CrFeRh$_4$Ge$_2$ [R$\bar{3}$m, no. 166] was studied in DFT-PBEsol, where its mean atomic volume equals 13.4 Å3/atom.